DFT results

## Cu5Al2Te7 (C2)
r2SCAN+rVV10 results
ΔHf: -0.25 eV per atom

## Tl2ZnGeSe4 (I-42m)
r2SCAN+rVV10 results
volume: 25.8 Å^3/atom

## LiTl2AgTe2 (Ibam)
r2SCAN+rVV10 results
principal component of the electric field gradient at the silver site: -1.12 ×10²¹ V/m²
asymmetry parameter of the electric field gradient at Ag: 0.50
principal component of the electric field gradient at the tellurium site: 12.9 ×10²¹ V/m²
asymmetry parameter of the electric field gradient at Te: 0.85

## YFeNi4 (Cmmm)
r²SCAN results
ωp: 4.19 eV
rms band velocity at the Fermi level: 4.33 ×10⁵ m/s
bulk resistivity × electron mean free path: 13.9 ×10⁻¹⁶ Ω m²
minimum unscreened plasma frequency: 4.17 eV
largest principal plasma frequency: 4.23 eV
resistivity × MFP along the best axis: 13.6 ×10⁻¹⁶ Ω m²

## Sc2Pt2Si3 (Cmcm)
r²SCAN results
DOS at the Fermi level: 0.37 per eV per atom

## LaBeThN3 (P2_1/m)
r²SCAN results
effective electron mass in the b direction: 0.44 m0
electron effective mass at 9° from the c axis: 0.55 m0
effective mass of conduction electrons along a direction inclined 9° to the reciprocal lattice vector a*: 1.3 m0

## TiTaCrRh (P4mm)
r²SCAN results
Ti 3d orbital occupancy per atom: 2.8
occupied Ti 3d band center relative to the Fermi level: -2.04 eV
Ta 5d orbital occupancy per atom: 3.9
occupied Ta 5d band center relative to the Fermi level: -2.84 eV
Cr 3d orbital occupancy per atom: 5.3
occupied Cr 3d band center relative to the Fermi level: -1.50 eV

## AgCuF3 (P2_1/c)
r²SCAN results
shear modulus of elasticity: 16.2 GPa
Young modulus: 45.2 GPa
Poisson's coefficient ν: 0.40
volumetric mass density: 5.99 g/cc
bulk modulus of elasticity: 69.5 GPa
universal anisotropy index A^U: 0.88